[r2SCAN meta-GGA] BaCa2Zn2Si2 in R-3m: mean Bader basin volume (Ba) = 29.7 Å³, mean Bader basin volume (Ca) = 15.2 Å³, mean Bader basin volume (Zn) = 23.5 Å³, mean Bader basin volume (Si) = 31.6 Å³
[r2SCAN+rVV10] C5H6ClNO5 in P-1: mean Bader basin volume (C) = 9.8 Å³, mean Bader basin volume (H) = 4.2 Å³, mean Bader basin volume (O) = 16.3 Å³, mean Bader basin volume (N) = 12.2 Å³, mean Bader basin volume (Cl) = 5.5 Å³
[r2SCAN meta-GGA] ordered K0.75Na0.25Si in No. 14: mean Bader basin volume (K) = 24.4 Å³, mean Bader basin volume (Na) = 11.6 Å³, mean Bader basin volume (Si) = 38.8 Å³
[r2SCAN meta-GGA] CrMn2Co3 in No. 65: mean Bader basin volume (Cr) = 10.1 Å³, mean Bader basin volume (Mn) = 10.7 Å³, mean Bader basin volume (Co) = 12.5 Å³
[r2SCAN meta-GGA] silver thioarsenite (Ag3AsS3) in No. 161: mean Bader basin volume (Ag) = 20.9 Å³, mean Bader basin volume (As) = 20.5 Å³, mean Bader basin volume (S) = 22.9 Å³
[r2SCAN meta-GGA] LiSi2B in P42/nmc: mean Bader basin volume (Li) = 3.3 Å³, mean Bader basin volume (Si) = 15.2 Å³, mean Bader basin volume (B) = 17.6 Å³
[r2SCAN meta-GGA] Zr5Al4 in No. 193: mean Bader basin volume (Zr) = 18.0 Å³, mean Bader basin volume (Al) = 22.2 Å³
[r2SCAN meta-GGA] calcium hafnate (CaHfO3) in No. 99: mean Bader basin volume (Ca) = 13.5 Å³, mean Bader basin volume (Hf) = 9.9 Å³, mean Bader basin volume (O) = 15.3 Å³
[r2SCAN+rVV10] CrZrTe4 in P2/m: mean Bader basin volume (Cr) = 12.2 Å³, mean Bader basin volume (Zr) = 14.8 Å³, mean Bader basin volume (Te) = 36.1 Å³
[r2SCAN+rVV10] Cs2MnTiSe4 in Fddd: mean Bader basin volume (Cs) = 40.0 Å³, mean Bader basin volume (Mn) = 14.7 Å³, mean Bader basin volume (Ti) = 10.9 Å³, mean Bader basin volume (Se) = 41.3 Å³
[r2SCAN meta-GGA] Sc3Fe2RhGe3 in No. 38: mean Bader basin volume (Sc) = 10.8 Å³, mean Bader basin volume (Fe) = 15.0 Å³, mean Bader basin volume (Rh) = 20.6 Å³, mean Bader basin volume (Ge) = 21.1 Å³
[r2SCAN+rVV10] RbKSb2S4 in No. 5: mean Bader basin volume (Rb) = 27.4 Å³, mean Bader basin volume (K) = 22.4 Å³, mean Bader basin volume (Sb) = 28.4 Å³, mean Bader basin volume (S) = 33.8 Å³
[r2SCAN+U+rVV10] C12H18Fe3N4O18 in P-1: mean Bader basin volume (N) = 13.3 Å³, mean Bader basin volume (H) = 2.2 Å³, mean Bader basin volume (Fe) = 9.8 Å³, mean Bader basin volume (C) = 6.7 Å³, mean Bader basin volume (O) = 16.1 Å³
[r2SCAN meta-GGA] La2CoIr3Si4 in P-4m2: mean Bader basin volume (La) = 19.4 Å³, mean Bader basin volume (Co) = 14.0 Å³, mean Bader basin volume (Ir) = 23.8 Å³, mean Bader basin volume (Si) = 12.4 Å³
[r2SCAN meta-GGA] Mg4Pd3Ag in No. 166: mean Bader basin volume (Mg) = 5.7 Å³, mean Bader basin volume (Pd) = 27.2 Å³, mean Bader basin volume (Ag) = 25.6 Å³
[r2SCAN meta-GGA] Ni2IrZn8 in No. 12: mean Bader basin volume (Ni) = 12.8 Å³, mean Bader basin volume (Ir) = 19.8 Å³, mean Bader basin volume (Zn) = 12.2 Å³